Formula & Space group & System & Functional & Remark & Result & observed \\
\hline
monoclinic Mg6Sn5Bi & C2/m & - & r2SCAN+rVV10 & - & electronic density of states near the Fermi level (within about 0.4 eV) 0.378 states/eV per atom & - \\
orthorhombic LaMnO3 & - & Cd_Mn, 1 in 8 & LC-ωPBE & doubtful & computed maximum bandgap in the neighbourhood of the Fermi energy 6.712 eV & undoped LaMnO3 (Pnma): band gap = 1.1 eV (approximate value) \\
tetragonal GaAl2N3 & I-4m2 & neutral Vac_N (next to 4 Al), 54-atom cell, from the pure elements & HSE06 & doubtful: it includes the strain energy of another functional's geometry & formation energy E_f 6.3 eV & - \\
rhombohedral In4AlN2As3 (11-20) & R3m & 7.8 Å film & BLYP & doubtful: it includes the strain energy of another functional's geometry & surface energy γ 0.2 J m-2 & - \\
tetragonal Ca4LaSe5 (100) & I4/mmm & 8.3 Å film & HSE06 & - & computed VBM–CBM gap 0.0 eV & - \\
AgAlTe2 & I-42d & - & HSE06 & - & computed maximum bandgap in the neighbourhood of the Fermi energy 2.091 eV; computed E_LUMO − E_HOMO 2.091 eV & band gap = 2.2 eV (chalcopyrite) \\
cubic ScHfRuCo (110) & F-43m & 8.9 Å film & HSE06 & - & computed VBM–CBM gap 0.0 eV & - \\
tetragonal Ti4CrPd3 & P4/mmm & neutral Vac_Pd (13-fold site), 32-atom cell & r²SCAN & - & mean radial shift ⟨Δr⟩ of the defect's first neighbours (negative if inward) -0.047 angstrom; displacement d_max of the most displaced host atom 0.215 angstrom & - \\
LiNbO2 & P63/mmc & - & r2SCAN0 & - & computed E_LUMO − E_HOMO 3.303 eV & - \\
rhombohedral Ge6SiC (11-20) & R3m & 5.7 Å film & r²SCAN & - & electronic density of states near the Fermi level (within about 0.2 eV) 0.267 states/eV per atom & - \\
RhPd & P-3m1 & (10-10) surface, 9.4 Å film & TM & doubtful: it includes the strain energy of another functional's geometry & surface energy γ 2.2 J m-2 & - \\
hexagonal YPt2Ge & P63/mmc & Ni_Pt, 1 in 16 & HSEsol & - & electronic density of states near the Fermi level (within about 0.4 eV) 0.284 states/eV per atom & - \\
rhombohedral Li12TaBi3O16 & R3m & - & r²SCAN & - & electron effective mass m* 0.69 m0 & - \\
monoclinic Rb2Na3Br5 & C2/m & - & HSE06 & - & heat of formation -1.8 eV per atom & - \\
trigonal Ga3Al2BAs6 & P3m1 & Ge_Al (site 1 of 2), 1 in 6 & HSE06 & doubtful & total spin magnetic moment of the cell 0.500 Bohr magnetons; largest on-site spin moment 0.065 Bohr magnetons & - \\
YScCSe & R3m & - & r²SCAN & - & a-axis length 3.610 angstrom; c-axis lattice parameter 19.41 angstrom & - \\
InGaSe3 & Cc & - & r²SCAN & - & volume per atom 28 Å3/atom & - \\
6H-SiC & P63mc & Cr_Si (site 3 of 3), 1 in 24 & MACE-MPA-0 (machine-learned potential) & - & substitution energy 2.7 eV & - \\
rhombohedral KLi2AsBr6 (10-10) & R-3 & 7.7 Å film & TASK & - & computed lowest direct bandgap 2.030 eV & - \\
monoclinic Li3Ba2NbN4 (001) & C2/c & 19.1 Å film & HSE06 & - & CBM depth below vacuum 1.1 eV & - \\
hexagonal Mg3Y3Cu2Ga & P-62m & - & LDA & doubtful: it includes the strain energy of another functional's geometry & heat of formation -0.3 eV per atom & - \\
VCr4Al & F-43m & Fe substituting for Cr, 1 in 16 & r²SCAN & - & substitution energy 0.1 eV & - \\
rock-salt PbS & - & Er substituting for Pb, 1 in 16 & PET-OMat-S (machine-learned potential) & - & substitution energy -3.3 eV & - \\
triclinic PtTeSe4 & P-1 & ultrathin sheet, 1 layer & rVV10 & - & heat of formation 0.0 eV per atom & - \\